Simulation summary

(101) surface of α-cristobalite SiO2 with a single-silanol density of 4.9 nm⁻², adsorbed product of the step O-SiCl3* + H2O → O-SiCl2(OH)* + HCl (earlier: SiCl4 binds at O-H and loses Cl as HCl), surface concentration Γ = 0.61 nm⁻²; r2SCAN on r2SCAN+rVV10 geometries (remark: the product may have lower forms); shift of the vacuum level by the adsorbate (relative to the adsorbate-free surface): 0.10 eV